Computed values

With PET-OMAD-S (machine-learned potential), we obtain for Ti3NbMo2Al4 (P1) an incompressibility of 135 GPa. With hybrid DFT (HSE06), we obtain for monoclinic C₃N₆Sc₂ (C2/m) a calculated width of the largest electronic gap close to EF of 2.902 eV and a calculated energy separation between the highest filled and lowest empty states of 2.902 eV. With DFT (r2SCAN), we obtain for Cs3Cl2Br (P-3m1) a formation energy from the elements of -2.19 eV/atom. Calculations on the (100) face of tetragonal CoGe₂Ti₂ (P4/mbm) (9.1 Å film) with hybrid DFT (HSE06) yield a N(E) within ~0.2 eV of EF of 0.342 states/eV per atom.